DFT results

* scandium indium oxide Sc4In2O in No. 139, neutral antisite scandium on the indium sublattice, 35-atom cell: r²SCAN+D3(BJ) density of states N(E) averaged over approximately EF ± 0.4 eV 0.613 states/eV per atom